hydroxylated α-Al2O3(0001), with 15.3 bridging OH per nm², Al atom (in C3H7AlO; bonded to O, and to 3 O of the surface) of the adsorbed product of the step O-H* + O-AlMe(OiPr)* → (O)2Al(OiPr)* + CH4 (earlier: AlMe2(OiPr) monomer binds at O-H and loses Me as CH4), coverage 0.73 per nm² by HSE06 ΔSCF on r²SCAN+rVV10 geometries (remark: its lab check passed, but had no case like this; the product may have lower forms) → core-level Al 2p3/2 binding-energy shift (relative to the substrate's own line) 0.18 eV
bare RuAl(110), surface Al atom (bonded to 6 Ru and 3 Al, and to 2 C and Ru of the adsorbate; 0.1 Å below the adsorbate-free surface's top heavy atom) beside intact adsorbed tricarbonyl(1,3-cyclohexadiene)ruthenium, coverage 1.00 per nm² by r²SCAN ΔSCF on r²SCAN+rVV10 geometries (remark: its lab check passed, but had no case like this) → core-level Al 2p3/2 binding-energy shift (relative to the substrate's own line) 0.78 eV, initial-state part of the Al 2p3/2 shift (relative to the substrate's own line) 0.77 eV, final-state (screening) part of the Al 2p3/2 shift (relative to the substrate's own line) 0.01 eV
bare NiAl(110), surface Al atom (bonded to 6 Ni and 4 Al, and to N of the adsorbate; level with the adsorbate-free surface's top heavy atom; one of 2 alike) beside adsorbed atomic N, coverage 1.08 per nm² by r²SCAN ΔSCF on r²SCAN+rVV10 geometries (remark: its lab check passed, but had no case like this; a bond of the surface opens) → core-level Al 2p3/2 binding-energy shift (relative to the substrate's own line) 0.49 eV, initial-state part of the Al 2p3/2 shift (relative to the substrate's own line) 0.60 eV, final-state (screening) part of the Al 2p3/2 shift (relative to the substrate's own line) -0.11 eV
clean AlN(10-10), surface Al atom (bonded to 4 N, and to Mg of the adsorbate; 0.9 Å below the adsorbate-free surface's top heavy atom) beside intact adsorbed MgCp2, adsorbate coverage of 1.08 per nm² by r²SCAN ΔSCF on r²SCAN+rVV10 geometries (remark: its lab check passed, but had no case like this; partly dissociated, with a bond stretched by over 18%) → core-level Al 2p3/2 binding-energy shift (relative to the substrate's own line) -0.09 eV, initial-state part of the Al 2p3/2 shift (relative to the substrate's own line) -0.12 eV, final-state (screening) part of the Al 2p3/2 shift (relative to the substrate's own line) 0.03 eV